Computed values

amorphous InGaZnO4, O atom (neighbours Ga at 1.84 Å (which has 3 O), Zn at 1.95 Å (5 O), Zn at 1.98 Å (5 O); 2.53 Å from the defect) at an O vacancy (charge 0; the missing O was bonded to 1 In, 1 Ga and 2 Zn; nearest metals Ga at 1.5 Å, Zn at 1.7 Å, In at 2.3 Å, Zn at 2.6 Å and Zn at 3.3 Å) / r²SCAN with a full core hole (remark: such values missed their lab check; a learned potential made the glass) / shift of the onset of the O K-edge absorption (relative to the same atom without the defect): -0.20 eV / shift of the centroid of the O K-edge absorption (relative to the same atom without the defect): 0.12 eV